DFT results

Q: What does HSE give for Ti2AgCuAl2 (#187)?
A: The lowest optical phonon at the zone centre (negative if imaginary) is 94.21 cm⁻¹.